Formula, Space group, Theory, Remark, Energy of mixing from Rb2KScH6 and Cs2KScH6 in the Fm-3m structure [meV/atom]
CsRbKScH6, F-43m, DFT-HSE06, doubtful: it includes the strain energy of another functional's geometry, 1.137